TaNiAl2 (space group I-4m2) by EAM (force field) (remark: doubtful: it relaxed to a cell whose proportions differ from the given one's by over 8%) → frequency of the lowest Γ-point optical mode (negative values denote imaginary frequencies) 126.5 cm^-1
CaHgAs (space group P-62m) by DFT (PBEsol) → atomic volume 23.6 Å^3/atom